Compound	Functional	Remark	Result
a-Se-As (44 at.% As, balance Se)	r²SCAN with HSE06's shift	a learned potential made the glass; this method failed a lab check: Tauc gap, between like materials	calculated Tauc gap 1.55 eV
a-Hf25.8Al7.9Si6O30.2N30.2	r²SCAN with HSE06's shift	a learned potential made the glass	calculated Tauc gap 3.65 eV; refractive index at 633 nm 2.281
amorphous Al73Zr27 oxynitride with 20% N	r²SCAN with HSE06's shift	a learned potential made the glass	calculated Tauc gap 4.24 eV; refractive index at 633 nm 1.967